Calculated properties

an O vacancy with added N near the interface of amorphous Al2O3 on amorphous InGaZnO4, 1.4 Å into the amorphous Al2O3 from interface 2 | TASK (remark: one site in one model; a metastable level in HSE06; the glass itself may hold the carrier; includes a wider rearrangement of the stack; the same calculation in HSE06 missed its lab check) | (+3/+2) charge transition level above the VBM of amorphous InGaZnO4 0.97 eV
oxygen vacancy (V_O) close to the interface between amorphous SiO2 and amorphous InGaZnO4, 2.2 Å into the amorphous InGaZnO4 from interface 2, at a site bonded to 1 Ga + 2 Zn | HISS (remark: one site in one model; the glass itself may hold the carrier; the defect moves or rebonds away from this site; not converged with the cell's size; an unsure charge correction; a lower structure may be missing; the same calculation in HSE06 missed its lab check) | (+2/0) charge transition level above the VBM of amorphous InGaZnO4 3.36 eV